{"formula": "Hf₄MnCu", "sg": "No. 123", "case": "uniaxially strained by +1% along [100]", "xc": "PBEsol+DMFT", "largest long-lived d-shell local moment in the paramagnetic state [Bohr magnetons]": 0.885, "largest instantaneous d-shell magnetic moment [Bohr magnetons]": 2.002, "effective mass enhancement": 1.422}
{"formula": "SrPbH₂O₂ClBr", "sg": "No. 156", "case": "uniaxially strained by +0.8% along [112̄0]", "xc": "r2SCAN", "calculated minimum direct band gap [eV]": 4.150}
{"formula": "Ag₅GaAs", "sg": "No. 123", "xc": "HSE06", "remark": "doubtful: it includes the strain energy of another functional's geometry", "E_form [eV/atom]": 0.06}
{"formula": "Bi2Se3", "sg": "P21/m", "xc": "HSE06", "strong-absorption edge at α = 10 × 10⁴ cm⁻¹ [eV]": 1.986, "reflectance at 589 nm [%]": 44.64, "n at 589 nm": 4.919, "extinction coefficient at 589 nm": 0.715, "n at 193 nm": 0.800, "extinction coefficient at 193 nm": 1.437}
{"formula": "Ba5Hf4O13", "sg": "I4/mmm", "case": "-1% uniaxial strain along [001]", "xc": "PBEsol", "remark": "doubtful", "hole conductivity effective mass (directional harmonic mean) [m₀]": 1.403}
{"formula": "Fe₇InCN", "sg": "No. 131", "xc": "PBEsol+DMFT", "largest long-lived d-shell local moment in the paramagnetic state [Bohr magnetons]": 2.705, "largest instantaneous d-shell magnetic moment [Bohr magnetons]": 2.887}
{"formula": "TiNbN₂", "sg": "No. 123", "case": "(001) biaxial strain, ε = -1.6%", "xc": "vdW-DF-cx", "D(E) averaged from about 0.2 eV below to about 0.2 eV above E_F [states/eV per atom]": 0.463, "mean Fermi speed [10⁵ m/s]": 7.647, "avg. in-plane stress (+ = tension) [GPa]": -12.57}
{"formula": "MgHg₅SeTe₅", "sg": "No. 156", "case": "-2.25% axial strain along [11̄00] at fixed cross-section", "xc": "r2SCAN", "strain energy [meV/atom]": 3.409, "applied uniaxial stress (σ > 0 for tension) [GPa]": -1.454}